Computed values

When V2Ir5Pd in Amm2 is calculated with r²SCAN, the absorption of a small sphere in water (400 to 700 nm) is 5.8 μm²/μm³ and the absorption of a small sphere in water (700 to 1350 nm) is 2.4 μm²/μm³.
When C10H8F5O4Re in P-1 is calculated with r2SCAN+rVV10, the electrons per atom (filled shells, O 2p) is 4.6, the band centre from the valence band top (filled shells, O 2p) is -3.54 eV, the electrons per atom (filled shells, F 2p) is 5.2 and the band centre from the valence band top (filled shells, F 2p) is -5.88 eV.
We ran r²SCAN on Mg<sub>2</sub>IrPt<sub>9</sub> in P4/mmm and found that its states at the Fermi level is 0.83 per eV per atom.
We ran r2SCAN+rVV10 on AgBi<sub>2</sub>Cl<sub>8</sub> in P-1 and found that its mean electron mass is 8.80 m_e.
We ran r²SCAN on BaAgPdF<sub>6</sub> in P1 and found that its electron mass (at 6° from b) is 2.1 m_e, its electron mass (at 7° from a) is 18 m_e and its electron mass (at 4° from the normal to the ab plane) is 28 m_e.
We ran r²SCAN on Rh3GaAl2 in P4/mmm and found that its elastic constant (C11) is 338 GPa, its elastic constant (C12) is 155 GPa, its elastic constant (C13) is 154 GPa, its elastic constant (C33) is 340 GPa, its elastic constant (C44) is 111 GPa and its elastic constant (C66) is 112 GPa.
We ran r²SCAN on LaPd<sub>4</sub>Au<sub>2</sub> in I4/mmm (remark: metallic, and in good metals electrons carry most of the heat) and found that its bulk over shear modulus is 4.09, its longitudinal sound speed is 3.85 km/s, its transverse sound speed is 1.65 km/s, its mean sound speed is 1.87 km/s, its Debye temperature is 211 K and its minimum lattice thermal conductivity is 0.57 W/(m K).
We ran r2SCAN+rVV10 on C<sub>10</sub>H<sub>4</sub>O<sub>2</sub>S<sub>4</sub> in P-1 and found that its theoretical least direct gap is 1.09 eV.
We ran r²SCAN on Cd2BeO3 in Cmc21 and found that its mean electron mass is 0.27 m_e.
We ran r2SCAN+rVV10 on C<sub>15</sub>H<sub>19</sub>NO<sub>5</sub> in P-1 and found that its electron density of states mass is 8.3 m_e, its effective density of conduction states at 300 K is 6e+20 per cm³, its distance to the next conduction band is 0.07 eV, its hole density of states mass is 23 m_e, its effective density of valence states at 300 K is 2.8e+21 per cm³ and its distance to the next valence band is 0.00 eV.
We ran HSE06 on Fe<sub>2</sub>(SeO<sub>4</sub>)<sub>3</sub> in R-3 and found that its sizes of the largest moments within atomic spheres (Fe) is 4.09 μB.
We ran r²SCAN on WMo<sub>3</sub> in Immm and found that its shear modulus is 135 GPa, its Young's modulus is 351 GPa, its Poisson ratio is 0.29, its density is 12.5 g/cm³, its hydrostatic bulk modulus is 285 GPa and its universal anisotropy index is 0.16.